Simulation summary

| crystal | symmetry | functional | result |
|---|---|---|---|
| Pd6AuAg intermetallic | P4/mmm, no. 123 | PET-MAD-S 1.6 (machine-learned potential) | elastic constant C44 57.72 GPa; Poisson's ratio (Hill average) 0.377; longitudinal speed of sound in a polycrystal 4.033 km/s; transverse speed of sound in a polycrystal 1.793 km/s; elastic Debye temperature 241.2 K |
| TiPt2Al4 intermetallic | R-3m, no. 166 | SevenNet-l3i5 (machine-learned potential) | elastic constant C44 41.14 GPa; Poisson's ratio (Hill average) 0.366; longitudinal speed of sound in a polycrystal 4.918 km/s; transverse speed of sound in a polycrystal 2.259 km/s; elastic Debye temperature 301.4 K |
| B4Al2PSb5 | P3m1 | PET-OMAD-S (machine-learned potential) | elastic constant C44 41.61 GPa; Poisson's ratio (Hill average) 0.254; Vickers hardness (empirical estimate) 7.288 GPa; longitudinal speed of sound in a polycrystal 5.338 km/s; transverse speed of sound in a polycrystal 3.064 km/s; elastic Debye temperature 374.3 K |
| AgIn3Sb2Te2 | P-4m2, no. 115 | DFT (r2SCAN) | elastic constant C44 23.00 GPa; Poisson's ratio (Hill average) 0.323; longitudinal speed of sound in a polycrystal 3.441 km/s; transverse speed of sound in a polycrystal 1.761 km/s; elastic Debye temperature 180.1 K |
| YNi2Sb (yttrium nickel antimonide) | P6_3/mmc, no. 194 | PET-OMat-S (machine-learned potential) | elastic constant C44 55.73 GPa; Poisson's ratio (Hill average) 0.308; longitudinal speed of sound in a polycrystal 4.733 km/s; transverse speed of sound in a polycrystal 2.490 km/s; elastic Debye temperature 318.4 K |
| WMnFeGa intermetallic | F-43m, no. 216 | DFT (PBEsol) | elastic constant C44 147.4 GPa; Poisson's ratio (Hill average) 0.287; longitudinal speed of sound in a polycrystal 6.042 km/s; transverse speed of sound in a polycrystal 3.304 km/s; elastic Debye temperature 476.1 K |
| Mo2Fe3Al | P4/mmm | PET-OMat-S (machine-learned potential) | elastic constant C44 116.6 GPa; Poisson's ratio (Hill average) 0.319; longitudinal speed of sound in a polycrystal 5.731 km/s; transverse speed of sound in a polycrystal 2.957 km/s; elastic Debye temperature 420.4 K |
| In7NP6 | I-4m2, no. 119 | PET-MAD-S 1.6+D3(BJ) (machine-learned potential) | elastic constant C44 45.01 GPa; Poisson's ratio (Hill average) 0.305; Vickers hardness (empirical estimate) 5.051 GPa; longitudinal speed of sound in a polycrystal 4.866 km/s; transverse speed of sound in a polycrystal 2.578 km/s; elastic Debye temperature 298.9 K |